Simulation summary

SiO2(101) (α-cristobalite, 4.9 single silanols/nm²), reaction O-SiH3* + AcOH → O-SiH2(OAc)* + H2 (co-reactant's ligand exchange; following O-H* + SiH3(NiPr2) → O-SiH3* + HNiPr2; the grafted Si is bonded to one O of the surface), periodic cell with a 1.63 nm² cross section / HSE06-D3(BJ)//r2SCAN+rVV10 / calculated gap of the thin slab with its surface states (before the step): 7.51 eV / highest occupied level of the slab (before the step, relative to vacuum): -8.86 eV / lowest unoccupied level of the slab (before the step, relative to vacuum): -1.35 eV / calculated gap of the thin slab with its surface states (at the transition state): 5.47 eV / calculated gap of the thin slab with its surface states (after the step, with any gaseous product gone): 6.83 eV / highest occupied level of the slab (after the step, with any gaseous product gone, relative to vacuum): -8.31 eV
Si(100)-(2×1):H with one H per dimer atom, etch step (*Si)2(*SiH)SiH + Br(g) → (*Si)2(*SiH)Si• + HBr(g) (Br• taking H), periodic slab with a lateral area of 1.18 nm² / HSE06-D3(BJ)//r2SCAN+rVV10 (remark: its k-points omit Γ, so the gap may be too wide; the saddle may be that of another motion) / calculated gap of the thin slab with its surface states (at the transition state): 1.27 eV